Calculated properties

O6Ta2V (11-20) surface (space group P-31m), 5.2 Å thin film by DFT-r2SCAN => work function 4.5 eV
Al4MnPt3Y2 (space group C222), Tl incorporated on the Al sublattice (Tl_Al) (site 2 of 3), 1 out of 12 by DFT-PBEsol => substitution energy 2.0 eV